Calculated properties

compound; space group; case; method; result
wakefieldite (yttrium orthovanadate); -; shear strain of +1.5% between the [001] and [100] directions; MACE-MPA-0+D3(BJ) (machine-learned potential); lowest zone-centre optic mode frequency (negative when imaginary) 101.6 cm-1
NiZrSi; I4/mmm, no. 139; -; MACE-MPA-0 (machine-learned potential); enthalpy of formation -0.9 eV per atom